Simulation summary

formula & system & functional & remark & Hf 4f7/2 binding energy (referenced to the vacuum level of the adsorbate-free surface, calibrated to one measured line) [eV] \\
\hline
amorphous HfO2 with 6.7 F per nm² & Hf atom (bonded to 3 N and 5 C, and to F of the surface) of intact adsorbed HfCp(NMe2)3, coverage 0.84 per nm² & PBEsol ΔSCF on r²SCAN+rVV10 geometries & its lab check passed, but had no case like this; one small patch, and a learned potential made the glass; the surface is metastable, as it has a lower form; its calibration, in a metal, may not carry over; less sure for a transition metal in a compound & 21.72 \\